Calculated properties

orthorhombic CdSe₂ (space group Pnnm); r2SCAN+rVV10; cell volume per atom: 25.1 Å³/atom
orthorhombic Sr₈Zr₂Ta₁₉Fe₁₉Co₂Sb₂₁S₈ (space group Imm2), gap: HSE06, wavelength: 365, period: 100, width: 30, height: 150; r2SCAN with the gap of HSE06, with independent particles; film refractive index at 365 nm: 3.33; film k at 365 nm: 2.81
orthorhombic MgPd₃O₆ (space group Cmmm), temperature: 300; Boltzmann equation in PET-MAD, on a structure that the potential relaxed and DFT didn't; κC/(κP + κC) at 300 K (phonon BTE, ML potential): 1.75 %; Γ_4ph/Γ_total of heat-carrying modes (300 K, BTE, ML potential): 7.9 %; thermal-conductivity-weighted median phonon mean free path at 300 K from the BTE with a machine-learning interatomic potential: 74.3 nm; phonon thermal conductivity along a at 300 K from the BTE with MLIP force constants: 18.74 W/m-K; lattice thermal conductivity κb at 300 K from BTE calculations with an ML potential: 12.90 W/m-K; lattice thermal conductivity along the c axis at 300 K (BTE, MLIP): 23.28 W/m-K
orthorhombic In₄AsP₃ (space group Amm2); r2SCAN+rVV10; B0: 68 GPa
rhombohedral SrZnOTe (space group R3m); r2SCAN with the gap of HSE06, with independent particles; film k at 193 nm: 1.73; film refractive index at 193 nm: 2.60
3R-boron nitride, carriers: holes; full matrix elements in PBEsol, on HSE06's bands (remark: not converged); hole mobility μh (full matrix elements): 140 cm²/Vs
orthorhombic Ti₂Cu₂B₃ (space group Cmcm); r2SCAN, Reuss's bound at 300 K; r2SCAN Reuss-averaged bulk modulus at 300 K: 194.6 GPa
chalcopyrite CuBS₂; r²SCAN; cell volume per atom: 14.1 Å³/atom
Sr4NiIn (space group P-1); r²SCAN; E_form: -0.16 eV atom⁻¹
zinc-blende ZnPo; Boltzmann transport at a constant relaxation time (r2SCAN's bands fitted to HSE06's, with spin-orbit coupling); Fermi surface complexity factor at 300 K for a hole concentration of 10²⁰ cm⁻³: 1.3
cubic MgSc₃CO₃ (space group Pm3̄m); r²SCAN; cell volume per atom: 11.1 Å³/atom
tetragonal CaMn₄O₅ (space group I4/m); r2SCAN+U; magnetization M: 0.00 μ_B/atom
GeTa2SbS4 (space group P-3m1); r²SCAN; width of the hyperbolic energy window: 0.59 eV; chroma: 10; CIELAB lightness: 72; a* value: 8; b* (yellowness/blueness): 5; minimum plasma energy over polarizations: 1.99 eV
tetragonal Cu₂MgO₄ (space group I4₁/amd); Boltzmann equation in the hybrid HSE06; wave-like tunneling fraction of κL at 300 K from the Boltzmann transport equation with HSE06: 2.22 %; max/min LTC anisotropy at 300 K (DFT-HSE06 + BTE): 7.28; LTC in the most thermally resistive direction at 300 K from the phonon Boltzmann equation at the HSE06 level: 6.53 W/m-K; phonon ⟨Γ/ω⟩ at 300 K (HSE06, BTE): 0.86 %; κl,avg (HSE06, T = 300 K): 33.85 W/m-K
Re2Os (space group P63/mmc), (0001) surface; r2SCAN+rVV10; surface energy: 3.13 J m-2
triclinic BiAsO₃ (space group P1̄); r2SCAN+D4; shear modulus: 27 GPa; Young's modulus: 65 GPa